Computed values

A nitrogen atom occupying an oxygen lattice site adjacent to a nitrogen atom occupying an oxygen lattice site (N<sub>O</sub>–N<sub>O</sub>) in ferroelectric orthorhombic HfO<sub>2</sub> (charge +1, spin 1/2, on the O site with 3 Hf at a mean 2.10 Å and the O site with 3 Hf at a mean 2.10 Å, about C1 symmetry, nucleus: Hf with 6 O at 2.10 to 2.31 Å and 1 N at 2.17 Å, 3.04 Å from the atom with the most spin) was studied in HSE06 (remark: the electron may be partly the host's own), where its local spin population from Voronoi analysis equals 0.033 electrons, its site-projected net spin of s character (PAW sphere) equals 0.002 electrons, its p-projected spin magnetization within the atom's PAW sphere equals 0.004 electrons and its integrated d spin density inside the atomic PAW sphere equals 0.027 electrons.
Within HSE06, arsenic at a substitutional site adjacent to selenium at a substitutional site (As<sub>Si</sub>–Se<sub>Si</sub>) in Si (charge 0, spin 1/2, about C3v symmetry, nucleus: Si with 4 Si at 2.36 Å, 4.46 Å from the atom with the most spin, mean of 3 alike) (remark: probably depends on the cell's size) is found to have a local spin population from Voronoi analysis of 0.002 electrons and a site-projected net spin of s character (PAW sphere) of 0.001 electrons.
A gold atom occupying a silicon lattice site (Au<sub>Si</sub>) in 3C-SiC (No. 216) (3C polytype, charge +2, spin 1/2, about C3v symmetry, nucleus: Au with 4 C at 2.09 to 2.10 Å, part of the defect, 2.1 Å from the atom with the most spin) was studied in HSE06, where its local spin population from Voronoi analysis equals 0.173 electrons, its site-projected net spin of s character (PAW sphere) equals -0.007 electrons, its p-projected spin magnetization within the atom's PAW sphere equals 0.094 electrons and its integrated d spin density inside the atomic PAW sphere equals 0.083 electrons.
Within PBEsol on HSE06 geometries, a silver atom occupying a zinc lattice site adjacent to a lithium atom occupying a zinc lattice site (Ag<sub>Zn</sub>–Li<sub>Zn</sub>) in ZnO (charge -1, spin 1/2, about Cs symmetry, nucleus: Ag with 4 O at 2.02 to 2.31 Å, part of the defect and with the most spin) is found to have a local spin population from Voronoi analysis of 0.330 electrons.
Within r2SCAN on HSE06 geometries, a fluorine atom occupying an oxygen lattice site adjacent to hydrogen at an interstitial site (F<sub>O</sub>–H<sub>i</sub>) in HfSiO<sub>4</sub> (No. 141) (charge -1, spin 1/2, about C1 symmetry, nucleus: Si with 1 H at 1.47 Å, 3 O at 1.65 to 1.67 Å and 1 F at 1.98 Å, 3.59 Å from the atom with the most spin) (remark: this charge is never the stable one) is found to have a local spin population from Voronoi analysis of 0.021 electrons.
Within r2SCAN on HSE06 geometries, manganese at an interstitial site (Mn<sub>i</sub>) in zincblende Si<sub>0.5</sub>Ge<sub>0.5</sub> (an ordered alloy, charge 0, spin 3/2, about C3v symmetry, nucleus: Ge with 4 Si at 2.40 to 2.48 Å and 1 Mn at 2.77 Å, 2.77 Å from the atom with the most spin, mean of 3 alike) (remark: the ground state is unsure) is found to have a local spin population from Voronoi analysis of -0.001 electrons.
Co on C's site in C (Fd-3m) (charge 0, spin 1/2, about C2v symmetry, nucleus: Co with 4 C at 1.73 to 1.75 Å, part of the defect and with the most spin) was studied in HSE06, where its local spin population from Voronoi analysis equals 0.569 electrons, its site-projected net spin of s character (PAW sphere) equals 0.003 electrons, its p-projected spin magnetization within the atom's PAW sphere equals 0.140 electrons and its integrated d spin density inside the atomic PAW sphere equals 0.447 electrons.
A hafnium atom occupying an aluminum lattice site adjacent to an oxygen interstitial (Hf<sub>Al</sub>–O<sub>i</sub>) in α-Al<sub>2</sub>O<sub>3</sub> (No. 167) (charge 0, spin 1/2, about C1 symmetry, nucleus: Al with 7 O at 1.88 to 2.12 Å, 1.98 Å from the atom with the most spin) was studied in HSE06 (remark: this charge is never the stable one), where its local spin population from Voronoi analysis equals -0.006 electrons, its site-projected net spin of s character (PAW sphere) equals -0.003 electrons and its p-projected spin magnetization within the atom's PAW sphere equals -0.003 electrons.
Within PBEsol on HSE06 geometries, tantalum at an interstitial site (Ta<sub>i</sub>) in GaAs (charge +2, spin 3/2, about Td symmetry, nucleus: Ta with 4 Ga at 2.67 to 2.68 Å and 6 As at 2.84 Å, part of the defect and with the most spin) is found to have a local spin population from Voronoi analysis of 1.565 electrons.
Within PBEsol on HSE06 geometries, B on Si's site next to N on O's site in Si2N2O (Cmc21) (charge 0, spin 1, about C1 symmetry, nucleus: Si with 4 N at 1.70 to 1.80 Å, 1.8 Å from the atom with the most spin) is found to have a local spin population from Voronoi analysis of 0.011 electrons.
A silicon atom occupying an indium lattice site adjacent to an indium-site vacancy (Si<sub>In</sub>–V<sub>In</sub>) in InP (charge -1, spin 1/2, about C1 symmetry, nucleus: Si with 4 P at 2.24 to 2.33 Å, part of the defect, 4.98 Å from the atom with the most spin) was studied in PBEsol on HSE06 geometries, where its local spin population from Voronoi analysis equals 0.000 electrons.
Within HSE06, a cadmium atom occupying a gallium lattice site adjacent to an iron atom occupying a gallium lattice site (Cd<sub>Ga</sub>–Fe<sub>Ga</sub>) in GaN (charge 0, spin 2, about C1 symmetry, nucleus: Fe with 4 N at 1.85 to 1.96 Å, part of the defect and with the most spin) is found to have a local spin population from Voronoi analysis of 3.809 electrons, a site-projected net spin of s character (PAW sphere) of 0.019 electrons, a p-projected spin magnetization within the atom's PAW sphere of 0.075 electrons and an integrated d spin density inside the atomic PAW sphere of 3.631 electrons.
The bismuth–vacancy pair (E center) (Bi<sub>Ge</sub>–V<sub>Ge</sub>) in Ge (at the measured lattice, charge 0, spin 1/2, about Cs symmetry, nucleus: Ge with 4 Ge at 2.45 to 2.48 Å, 2.48 Å from the atom with the most spin, mean of 2 alike) was studied in DD-PBE0 on HSE06 geometries (remark: probably depends on the cell's size; sensitive to the k-mesh), where its local spin population from Voronoi analysis equals 0.040 electrons.
A ruthenium atom occupying a titanium lattice site (Ru<sub>Ti</sub>) in tetragonal SrTiO<sub>3</sub> (charge +2, spin 1, about C1 symmetry, nucleus: Ru with 6 O at 1.86 to 1.97 Å, part of the defect and with the most spin) was studied in PBEsol on HSE06 geometries (remark: some of the distortion may be the host's own), where its local spin population from Voronoi analysis equals 1.112 electrons.
Within r2SCAN on HSE06 geometries, a carbon atom occupying an oxygen lattice site adjacent to an yttrium atom occupying a zirconium lattice site (C<sub>O</sub>–Y<sub>Zr</sub>) in ordered Hf<sub>0.5</sub>Zr<sub>0.5</sub>O<sub>2</sub> (No. 7) (polar orthorhombic phase, Hf and Zr in alternate (001) planes, charge +2, spin 1/2, on the O site with 2 Hf and 2 Zr at a mean 2.19 Å, about C1 symmetry, nucleus: C with 2 O at 1.38 to 1.39 Å, 1 Hf at 2.26 Å and 2 Zr at 2.34 to 2.75 Å, part of the defect and with the most spin) is found to have a local spin population from Voronoi analysis of 0.560 electrons.
A fluorine atom occupying an oxygen lattice site adjacent to a germanium atom occupying a lanthanum lattice site (F<sub>O</sub>–Ge<sub>La</sub>) in A-type La<sub>2</sub>O<sub>3</sub> (charge -1, spin 1/2, on the O site with 4 La at a mean 2.39 Å, about C1 symmetry, nucleus: F with 3 La at 2.45 to 2.50 Å and 2 O at 2.79 to 2.80 Å, part of the defect, 3.21 Å from the atom with the most spin) was studied in HSE06 (remark: this charge is never the stable one), where its local spin population from Voronoi analysis equals 0.006 electrons and its p-projected spin magnetization within the atom's PAW sphere equals 0.001 electrons.
A boron atom occupying an aluminum lattice site adjacent to a gallium atom occupying an aluminum lattice site (B<sub>Al</sub>–Ga<sub>Al</sub>) in AlN (charge +1, spin 1/2, about C1 symmetry, nucleus: Al with 4 N at 1.86 to 1.88 Å, 1.88 Å from the atom with the most spin, the higher in isotropic coupling's size of 2 such) was studied in DD-PBE0 on HSE06 geometries, where its local spin population from Voronoi analysis equals 0.000 electrons.
Within DD-PBE0 on HSE06 geometries, Hf on Si's site next to S on O's site in α-quartz SiO2 (P3221) (charge +3, spin 1/2, about C1 symmetry, nucleus: Hf with 6 O at 1.89 to 2.56 Å, part of the defect, 3.84 Å from the atom with the most spin) is found to have a local spin population from Voronoi analysis of 0.002 electrons.
Within DD-PBE0 on HSE06 geometries, a cobalt atom occupying a tin lattice site (Co<sub>Sn</sub>) in rutile SnO<sub>2</sub> (charge 0, spin 1/2, about D2h symmetry, nucleus: Sn with 6 O at 2.05 to 2.08 Å, 3.15 Å from the atom with the most spin, mean of 2 alike) is found to have a local spin population from Voronoi analysis of 0.000 electrons.
Within HSE06, a hafnium atom occupying an yttrium lattice site adjacent to an oxygen interstitial (Hf<sub>Y</sub>–O<sub>i</sub>) in cubic Y<sub>2</sub>O<sub>3</sub> (charge 0, spin 1/2, on the Y site with 6 O at a mean 2.28 Å, about C1 symmetry, nucleus: Y with 6 O at 2.25 to 2.30 Å, 4.15 Å from the atom with the most spin) (remark: this charge is never the stable one) is found to have a local spin population from Voronoi analysis of 0.004 electrons, a p-projected spin magnetization within the atom's PAW sphere of 0.006 electrons, an integrated d spin density inside the atomic PAW sphere of 0.003 electrons and a f-projected spin magnetization within the atom's PAW sphere of 0.002 electrons.
Within DD-PBE0 on HSE06 geometries, a germanium atom occupying a silicon lattice site adjacent to a silicon-on-nitrogen antisite (Ge<sub>Si</sub>–Si<sub>N</sub>) in beta-Si<sub>3</sub>N<sub>4</sub> (No. 176) (charge +2, spin 1/2, on the N site with 3 Si at a mean 1.74 Å, about Cs symmetry, nucleus: Si with 4 N at 1.73 to 1.74 Å, 4.81 Å from the atom with the most spin, mean of 2 alike) is found to have a local spin population from Voronoi analysis of 0.008 electrons.
Within PBEsol on HSE06 geometries, Y on Zr's site next to interstitial H in monoclinic ZrO2 (P21/c) (charge +1, spin 1/2, about C1 symmetry, nucleus: Zr with 7 O at 2.06 to 2.31 Å, 2.13 Å from the atom with the most spin) (remark: a lower, rearranged state exists) is found to have a local spin population from Voronoi analysis of -0.005 electrons.
A tungsten atom occupying an indium lattice site adjacent to a gallium-site vacancy (W<sub>In</sub>–V<sub>Ga</sub>) in InGaZnO<sub>4</sub> (No. 10) (Ga and Zn ordered in rows, charge -1, spin 1/2, on the In site with 6 O at a mean 2.19 Å, about C1 symmetry, nucleus: Ga with 5 O at 1.79 to 2.14 Å, 3.62 Å from the atom with the most spin) was studied in r2SCAN on HSE06 geometries (remark: sensitive to the k-mesh), where its local spin population from Voronoi analysis equals 0.004 electrons.